DFT results

Q: What does DFT (r2SCAN) give for trigonal Ba3O9Sc2Ta (P-3m1, #164)?
A: The density of states within about 0.4 eV of the Fermi level is 0.550 states/eV per atom.

Task: estimate the hybrid DFT (HSE06) result for a neutral interstitial H atom in rhombohedral Mn3RuS6 (R-3, #148) (supercell size: 30 atoms) (remark: not the ground state).
Answer: density of states within about 0.4 eV of the Fermi level 0.262 states/eV per atom, spin polarisation near the Fermi level 81.71 %, net spin moment of the cell 33.99 μB and largest spin moment on one atom 3.731 μB

Task: estimate the DFT (r2SCAN) result for a substitutional Sc impurity at the Hf site in monoclinic Hf2Si4Ti3 (P21/c, #14) (1-in-8 replacement).
Answer: density of states within about 0.4 eV of the Fermi level 0.585 states/eV per atom

Q: What does DFT (r2SCAN) give for a neutral N monovacancy (next to 4 Sc and 2 Zr) in orthorhombic N4Sc3Zr (Cmmm, #65) (supercell size: 32 atoms)?
A: The density of states within about 0.4 eV of the Fermi level is 0.198 states/eV per atom.

Task: estimate the DFT-PBEsol result for a neutral Mo monovacancy (site 1 of 3) in tetragonal ordered Nb2W0.5Mo2.5 (P4/mmm, #123) (supercell size: 40 atoms).
Answer: density of states within about 0.4 eV of the Fermi level 0.669 states/eV per atom

Q: What does hybrid DFT (HSE06) give for monoclinic CuRuSr2Zn6 (C2/m, #12)?
A: The density of states within about 0.4 eV of the Fermi level is 0.358 states/eV per atom.

Task: estimate the DFT (LDA) result for a neutral Ag-on-Mg antisite defect (site 2 of 2) in tetragonal AgIn12Mg3 (P4/mmm, #123) (supercell size: 32 atoms).
Answer: density of states within about 0.4 eV of the Fermi level 0.424 states/eV per atom

Q: What does hybrid DFT (HSE06) give for CaRuIrSi2 (I-4m2)?
A: The density of states within about 0.4 eV of the Fermi level is 0.333 states/eV per atom.

Task: estimate the MS-PBEl result for Nb substituting for Ti in TiSi2 (C2/c) (1 in 10).
Answer: density of states within about 0.4 eV of the Fermi level 0.292 states/eV per atom

Q: What does r2SCAN+SOC give for orthorhombic AlPdPt2 (Fmmm, #69)?
A: The density of states within about 0.4 eV of the Fermi level is 0.541 states/eV per atom.

Task: estimate the hybrid DFT (HSE06) result for Hf5TiN6 (P-6m2).
Answer: density of states within about 0.4 eV of the Fermi level 0.194 states/eV per atom

Task: estimate the r2SCAN+D3(BJ) result for a neutral La monovacancy (next to 3 N and 3 O) in monoclinic CLa6N2O3 (C2/m, #12) (supercell size: 36 atoms).
Answer: density of states within about 0.4 eV of the Fermi level 0.193 states/eV per atom

Task: estimate the hybrid DFT (HSE06) result for a substitutional Cs impurity at the Ba site in trigonal Ba2Sn3Zn6 (P31m, #157) (1-in-6 replacement).
Answer: density of states within about 0.4 eV of the Fermi level 0.208 states/eV per atom

Task: estimate the DFT-PBEsol result for cubic C27LaNb26 (Fm-3m, #225).
Answer: density of states within about 0.4 eV of the Fermi level 0.371 states/eV per atom

Task: estimate the DFT (r2SCAN) result for a neutral Ru monovacancy (site 3 of 4) in orthorhombic Co2NbRu4Ta (Pmm2, #25) (supercell size: 32 atoms).
Answer: density of states within about 0.4 eV of the Fermi level 1.046 states/eV per atom

Q: What does DFT (LDA) give for a neutral Zr monovacancy in trigonal AlCuZr (P31m, #157) (supercell size: 27 atoms)?
A: The density of states within about 0.4 eV of the Fermi level is 0.616 states/eV per atom.

Task: estimate the DFT-PBEsol result for monoclinic AlCoSi (P21/m, #11) (remark: doubtful: the average over energy may be far from the value at the Fermi level itself, and can even change the other way).
Answer: density of states within about 0.4 eV of the Fermi level 0.457 states/eV per atom

Task: estimate the r2SCAN+D3(BJ)+SOC result for a neutral B monovacancy (4-fold site) in hexagonal B3Ir (P63/mmc, #194) (supercell size: 32 atoms).
Answer: density of states within about 0.4 eV of the Fermi level 0.397 states/eV per atom

Q: What does r2SCAN+rVV10 give for WCo7Rh (Imm2)?
A: The density of states within about 0.4 eV of the Fermi level is 0.978 states/eV per atom, the spin polarisation near the Fermi level is -51.21 % and the largest spin moment on one atom is 1.778 μB.

Q: What does DFT-PBEsol give for cubic AgAl4Co3 (Im-3m, #229)?
A: The density of states within about 0.4 eV of the Fermi level is 0.510 states/eV per atom, the spin polarisation near the Fermi level is 8.44 % and the largest spin moment on one atom is 0.449 μB.

Task: estimate the DFT (r2SCAN) result for orthorhombic AsGaIn2Sb2 (F222, #22).
Answer: density of states within about 0.4 eV of the Fermi level 0.399 states/eV per atom

Q: What does DFT (r2SCAN) give for a substitutional Ge impurity at the Ni site in Cu3Au-type Ni3Pt (1-in-24 replacement)?
A: The density of states within about 0.4 eV of the Fermi level is 1.097 states/eV per atom, the spin polarisation near the Fermi level is -70.90 %, the net spin moment of the cell is 21.33 μB and the largest spin moment on one atom is 0.933 μB.

Task: estimate the GAM result for a substitutional Hf impurity at the Ta site (site 4 of 4) in trigonal C3Cr2Ta4 (P3m1, #156) (1-in-16 replacement).
Answer: density of states within about 0.4 eV of the Fermi level 0.462 states/eV per atom

Task: estimate the hybrid DFT (HSE06) result for a substitutional Zn impurity at the Ge site (6-fold site) in trigonal Ge7Ta10 (P-31m, #162) (1-in-14 replacement).
Answer: density of states within about 0.4 eV of the Fermi level 0.372 states/eV per atom